[LDA] PdPtGe (112̄0) surface in P3m1, 8.1 Å slab: computed band gap = 0.0 eV